Simulation summary

Crystal & Space group & Case & Theory & Result & observed \\
\hline
Nd3Fe3Sc2O12 & Ia-3d & - & r²SCAN+U & density 5.59 g/cm^3; E$_{compound}$ − E$_{competing}$ phases 7 meV/atom & - \\
BePbP$_{2}$ & #122 & - & r²SCAN & density 5.52 g/cm^3; E$_{compound}$ − E$_{competing}$ phases 201 meV/atom; cohesive energy per atom 3.45 eV per atom & - \\
Ca$_{2}$Pd$_{9}$Ge$_{3}$ & #15 & - & r²SCAN & density 8.98 g/cm^3; E$_{compound}$ − E$_{competing}$ phases -9 meV/atom; cohesive energy per atom 4.42 eV per atom; total density of states (TDOS) at E$_{F}$ 0.40 per eV per atom & - \\
Er$_{2}$Al & #62 & - & r²SCAN & density 7.90 g/cm^3; E$_{compound}$ − E$_{competing}$ phases -22 meV/atom; total density of states (TDOS) at E$_{F}$ 0.71 per eV per atom & density = 8.062 g/cm³ (X-ray density) \\
HoRh$_{2}$Sn & #139 & - & r²SCAN & density 11.46 g/cm^3; E$_{compound}$ − E$_{competing}$ phases -33 meV/atom; total density of states (TDOS) at E$_{F}$ 0.33 per eV per atom & - \\
Ca$_{3}$V$_{4}$O$_{13}$ & #15 & NSP calculation & r²SCAN & density 3.08 g/cm^3; cohesive energy per atom 5.99 eV per atom & - \\
Ir2BeGa & Fm-3m & - & r²SCAN & density 15.48 g/cm^3; E$_{compound}$ − E$_{competing}$ phases 11 meV/atom; cohesive energy per atom 5.75 eV per atom; total density of states (TDOS) at E$_{F}$ 0.19 per eV per atom & - \\
ZrTi & #51 & - & r²SCAN & density 5.62 g/cm^3; E$_{compound}$ − E$_{competing}$ phases 47 meV/atom; total density of states (TDOS) at E$_{F}$ 0.83 per eV per atom & - \\
beryllium diphosphide & #15 & - & r²SCAN & density 2.49 g/cm^3; E$_{compound}$ − E$_{competing}$ phases -217 meV/atom; cohesive energy per atom 3.92 eV per atom & BeP2 (phase not stated): density = 2.49 g/cm³ \\
ZrO2 & Pca21 & - & r²SCAN & density 5.99 g/cm^3; E$_{compound}$ − E$_{competing}$ phases 17 meV/atom; cohesive energy per atom 7.52 eV per atom & ZrO2 (baddeleyite, P21/c): density = 5.89 g/cm³; ZrO2 (monoclinic, P21/c): cohesive energy = 7.63 eV per atom (atomization enthalpy at 298 K, thermochemical cycle) \\
CaNi$_{2}$Zn$_{3}$ & #191 & - & r²SCAN & density 6.37 g/cm^3; E$_{compound}$ − E$_{competing}$ phases -37 meV/atom; cohesive energy per atom 2.94 eV per atom; total density of states (TDOS) at E$_{F}$ 0.50 per eV per atom & - \\
layered alpha-lithium aluminate & - & NSP calculation & r²SCAN & density 3.42 g/cm^3; cohesive energy per atom 5.68 eV per atom & LiAlO2 (α, R-3m): density = 3.41 g/cm³ \\
Ba$_{8}$HfSn$_{7}$O$_{24}$ & #139 & - & r²SCAN & density 7.31 g/cm^3; E$_{compound}$ − E$_{competing}$ phases -1 meV/atom; cohesive energy per atom 5.46 eV per atom & - \\
Rb$_{2}$Pb$_{2}$Te$_{3}$ & #62 & - & r²SCAN+rVV10 & density 5.75 g/cm^3; E$_{compound}$ − E$_{competing}$ phases 25 meV/atom; cohesive energy per atom 2.98 eV per atom & - \\
Sr2GaSnN & P21/m & - & r²SCAN+rVV10 & density 4.95 g/cm^3; E$_{compound}$ − E$_{competing}$ phases -14 meV/atom; cohesive energy per atom 3.84 eV per atom & - \\
K$_{2}$CaH$_{4}$ & #139 & - & r²SCAN & density 1.49 g/cm^3; E$_{compound}$ − E$_{competing}$ phases 28 meV/atom; cohesive energy per atom 2.31 eV per atom & - \\
lead cyanamide & #62 & - & r²SCAN+rVV10 & density 6.61 g/cm^3; E$_{compound}$ − E$_{competing}$ phases 53 meV/atom; cohesive energy per atom 5.07 eV per atom & density = 6.8 g/cm³ \\
jeppeite (potassium hexatitanate) & - & - & r²SCAN & density 3.57 g/cm^3; E$_{compound}$ − E$_{competing}$ phases -21 meV/atom; cohesive energy per atom 6.38 eV per atom & density = 3.3 g/cm³ (single crystal, 298 K) \\
CsY2CuS4 & Cmcm & - & r²SCAN & density 4.29 g/cm^3; E$_{compound}$ − E$_{competing}$ phases -7 meV/atom; cohesive energy per atom 4.98 eV per atom & - \\
Tl$_{3}$GdI$_{6}$ & #14 & - & r²SCAN & density 5.79 g/cm^3; E$_{compound}$ − E$_{competing}$ phases 1 meV/atom; cohesive energy per atom 2.88 eV per atom & - \\
In$_{3}$CrO$_{6}$ & #206 & - & r²SCAN & density 6.66 g/cm^3; E$_{compound}$ − E$_{competing}$ phases 37 meV/atom; cohesive energy per atom 4.73 eV per atom & - \\
tetragonal strontium tungstate & - & - & r²SCAN & density 6.33 g/cm^3; E$_{compound}$ − E$_{competing}$ phases -118 meV/atom; cohesive energy per atom 6.39 eV per atom & density = 6.35 g/cm³ (scheelite, calculated from X-ray cell) \\
Ga3AlN4 & Pmn21 & - & r²SCAN & density 5.45 g/cm^3; E$_{compound}$ − E$_{competing}$ phases 2 meV/atom; cohesive energy per atom 4.80 eV per atom & - \\
Ca2Sb2S5 & P21/c & - & r²SCAN+rVV10 & density 3.56 g/cm^3; E$_{compound}$ − E$_{competing}$ phases 1 meV/atom; cohesive energy per atom 4.10 eV per atom & density = 3.52 g/cm³ (X-ray density, X-ray diffraction) \\
La$_{3}$InTe$_{2}$ & #71 & - & r²SCAN+rVV10 & density 6.34 g/cm^3; E$_{compound}$ − E$_{competing}$ phases 26 meV/atom; cohesive energy per atom 4.82 eV per atom; total density of states (TDOS) at E$_{F}$ 0.30 per eV per atom & - \\
cubic Laves phase PuNi2 & Fd-3m & - & r²SCAN & density 13.46 g/cm^3; E$_{compound}$ − E$_{competing}$ phases -66 meV/atom; cohesive energy per atom 4.49 eV per atom; total density of states (TDOS) at E$_{F}$ 0.51 per eV per atom & density = 13.1 g/cm³ (Cu2Mg type, X-ray) \\
Y$_{8}$V$_{7}$MoO$_{32}$ & #82 & - & B3LYP & density 4.76 g/cm^3; E$_{compound}$ − E$_{competing}$ phases 58 meV/atom & - \\
NiTiTe2 & Cmce & - & r²SCAN+rVV10 & density 6.63 g/cm^3; E$_{compound}$ − E$_{competing}$ phases -30 meV/atom; cohesive energy per atom 4.38 eV per atom; total density of states (TDOS) at E$_{F}$ 0.26 per eV per atom & - \\
Ca$_{4}$N$_{2}$S & #62 & - & r²SCAN & density 2.82 g/cm^3; E$_{compound}$ − E$_{competing}$ phases -37 meV/atom; cohesive energy per atom 4.40 eV per atom & - \\
Hf$_{2}$ZrN$_{2}$ & #166 & - & r²SCAN & density 11.24 g/cm^3; E$_{compound}$ − E$_{competing}$ phases -3 meV/atom; cohesive energy per atom 7.21 eV per atom; total density of states (TDOS) at E$_{F}$ 0.27 per eV per atom & - \\
ScPtGa & #62 & - & r²SCAN & density 9.93 g/cm^3; E$_{compound}$ − E$_{competing}$ phases -68 meV/atom; cohesive energy per atom 5.32 eV per atom; total density of states (TDOS) at E$_{F}$ 0.43 per eV per atom & - \\
Fe$_{31}$Pd$_{32}$P & #139 & - & r²SCAN & density 9.78 g/cm^3; E$_{compound}$ − E$_{competing}$ phases 26 meV/atom; cohesive energy per atom 4.48 eV per atom; total density of states (TDOS) at E$_{F}$ 0.54 per eV per atom & - \\